First-principles data

Manganese at the gallium position complexed with fluorine at the nitrogen position (Mn_Ga–F_N) in hexagonal GaN (charge +1, spin 5/2, about Cs symmetry, nucleus: Mn with 3 N at 2.02 to 2.03 Å and 1 F at 2.29 Å, part of the defect and with the most spin) was studied in r2SCAN on HSE06 geometries (remark: transition-metal guests' couplings missed their lab check; the orbital term is left out, and may be large), where its A_iso(⁵⁵Mn) equals -20.8 MHz and its uniaxial hyperfine parameter b of manganese-55 (defined by A∥ = a + 2b) equals -4.70 MHz.